We ran PBEsol on rescaled r²SCAN geometries on the Ti-S complex formed by replacing two Mo atoms with one Ti and one S in Mo (Im3̄m) (separated by 2.75 Å, their lattice sites by 3.15 Å, 4 host atoms adjacent to both, 108-site supercell) (remark: the same calculation in r2SCAN missed its lab check on indium's pairs in Cu and Ag) and found that its E_b (positive if bound) is 0.058 eV.
We ran LDA on a bilayer of GaSe-type GaInSe2 (Se-Ga-In-Se from the bottom) on ZrSe2 in AbC BccB stacking (stacking listed bottom to top, anions in uppercase, layers strained to a common in-plane lattice constant) (remark: not checked against measurements) and found that its absolute VBM position (referenced to the vacuum above) is -6.048 eV and its CBM vs. vacuum (top surface) is -5.623 eV.
We ran PBE0-D3(BJ)//ωB97X-D3(BJ) on the product complex of the gas-phase protolysis MnCp2 + HI → MnCpI + CpH (sextet) (remark: not checked against measurements; a ground state's spin is unsure) and found that its enthalpy relative to the separated reactants at 298 K is -107.3 kJ/mol.
We ran optB88-vdW//rev-vdW-DF2 on the formation of acac* and O* from CH₃C(O)₂CHC(CH₃)O* on the (100) surface of Rh (acac: acetylacetonate) (remark: not checked against measurements) and found that its reaction energy with each species adsorbed separately is -0.56 eV.
We ran r2SCAN on SiC (F4̄3m) (under uniaxial tension along [210], all other stress components relaxed) and found that its smallest Christoffel matrix eigenvalue ρv² over all directions at 22.5% tensile strain is 22.9 GPa.
We ran PBE0-D3(BJ)//ωB97X-D3(BJ) on the gas-phase protolysis SiH(N(CH3)2)3 + HCOOH → SiH(N(CH3)2)2(OCHO) + HN(CH3)2 and found that its enthalpy change from reactants to products at 298 K is -36.9 kJ/mol.
When gaseous SiH3(NSi2H6) (name: trisilylamine (TSA)) is calculated with binary-encounter-Bethe (BEB) theory on G0W0 levels//ωB97X-D3(BJ) (remark: not checked against measurements), the total cross section for ionization by electron impact at 100 eV is 14.0 Å², the total cross section for ionization by electron impact at 200 eV is 10.6 Å², the total cross section for ionization by electron impact at 500 eV is 5.93 Å² and the total cross section for ionization by electron impact at 1000 eV is 3.53 Å².
When a C atom (in C4CrO4; bonded to O and Cr; one of 3 alike) of reacted Cr(CO)6 (split into C4CrO4 (on Ir), CO2 (with O from the slab, with no bond to the surface) and CO (on Ir)) on Ir(111)-(2×2) with 0.25 ML of O in fcc sites (θ = 0.98 nm⁻²) is calculated with RPBE ΔSCF on r²SCAN+rVV10 geometries (remark: not checked against measurements; other products may be lower), the C 1s CLS with the bare substrate's work function added, vs. gaseous Cr(CO)₆ (C site bonded to O and Cr) is -2.24 eV.